Calculated properties

compound	space group	case	method	remark	result
MoS2	P63/mmc, hexagonal	2H, relaxed (pure) shear in the (10-10)[-12-10] system	r²SCAN+rVV10	past the first instability in r2SCAN+rVV10	strain energy at 17.5% shear strain 127.0 meV/atom; strain energy at 21% shear strain 170.9 meV/atom; strain energy at 24.5% shear strain 214.6 meV/atom
NbC	Fm-3m, cubic	stretched along [110], otherwise unconstrained	DFT (r2SCAN)	-	E_strain at tensile strain ε = 1% 1.7 meV/atom; E_strain at tensile strain ε = 2.5% 10.4 meV/atom; E_strain at tensile strain ε = 5% 39.6 meV/atom; E_strain at tensile strain ε = 7.5% 83.9 meV/atom
TiAl3	I4/mmm, tetragonal	D022 structure, shear on the (001) plane in the [010] direction, remaining stresses relaxed to zero	DFT (r2SCAN)	-	strain energy at 21% shear strain 194.1 meV/atom; strain energy at 22.8% shear strain 220.1 meV/atom; strain energy at 23.6% shear strain 232.4 meV/atom; strain energy at 24.1% shear strain 236.8 meV/atom
Mo	Im-3m, cubic	ordered Ta-for-Mo substitution (1 per 16 Mo sites), Mo15Ta cell in Pm-3m, no net charge, uniaxial-stress tension in [100], other stress components zero	DFT (r2SCAN)	-	E_strain at tensile strain ε = 13.4% 255.7 meV/atom; E_strain at tensile strain ε = 15% 299.6 meV/atom; E_strain at tensile strain ε = 17.5% 367.5 meV/atom